Computed values

| formula | space group | theory | result |
|---|---|---|---|
| LuMnF₅ | C2/c | r²SCAN+U | mean Bader basin volume (Lu) 12.0 Å³; mean Bader basin volume (Mn) 10.9 Å³; mean Bader basin volume (F) 17.0 Å³ |
| Hf₄Ti₂In₃ | C2/m | r²SCAN | mean Bader basin volume (Hf) 20.0 Å³; mean Bader basin volume (Ti) 14.8 Å³; mean Bader basin volume (In) 25.6 Å³ |
| LiAgUTe₃ | Cmcm | r²SCAN+rVV10 | mean Bader basin volume (Li) 4.9 Å³; mean Bader basin volume (Ag) 21.6 Å³; mean Bader basin volume (U) 22.4 Å³; mean Bader basin volume (Te) 42.4 Å³ |
| CsRb3Cu2As2 | Pm | r²SCAN+rVV10 | mean Bader basin volume (Cs) 37.0 Å³; mean Bader basin volume (Rb) 28.9 Å³; mean Bader basin volume (Cu) 23.4 Å³; mean Bader basin volume (As) 39.2 Å³ |
| RaCa(BO₃)F | Cm | r²SCAN | mean Bader basin volume (Ra) 28.1 Å³; mean Bader basin volume (Ca) 11.1 Å³; mean Bader basin volume (B) 1.8 Å³; mean Bader basin volume (O) 16.4 Å³; mean Bader basin volume (F) 15.7 Å³ |
| Ba₄GdPt₃O₁₂ | C2/m | r²SCAN | mean Bader basin volume (Ba) 23.6 Å³; mean Bader basin volume (Gd) 13.6 Å³; mean Bader basin volume (Pt) 12.3 Å³; mean Bader basin volume (O) 13.4 Å³ |
| Ag₁₂Al₃Sn | P4/mmm | r²SCAN | mean Bader basin volume (Ag) 18.2 Å³; mean Bader basin volume (Al) 12.1 Å³; mean Bader basin volume (Sn) 20.3 Å³ |
| FrNa2NbO4 | I-42m | r²SCAN | mean Bader basin volume (Fr) 37.0 Å³; mean Bader basin volume (Na) 9.7 Å³; mean Bader basin volume (Nb) 12.0 Å³; mean Bader basin volume (O) 19.9 Å³ |
| Ni₁₄GaSi | P4/mmm | r²SCAN | mean Bader basin volume (Ni) 10.6 Å³; mean Bader basin volume (Ga) 10.7 Å³; mean Bader basin volume (Si) 11.1 Å³ |
| Ba₅Pd₂Sb | I4/mcm | r²SCAN | mean Bader basin volume (Ba) 33.3 Å³; mean Bader basin volume (Pd) 37.4 Å³; mean Bader basin volume (Sb) 56.2 Å³ |
| La₂AuGa | Amm2 | r²SCAN | mean Bader basin volume (La) 25.3 Å³; mean Bader basin volume (Au) 32.6 Å³; mean Bader basin volume (Ga) 28.6 Å³ |
| La₃Pd₂Sn₃ | Cmcm | r²SCAN | mean Bader basin volume (La) 24.2 Å³; mean Bader basin volume (Pd) 25.3 Å³; mean Bader basin volume (Sn) 29.9 Å³ |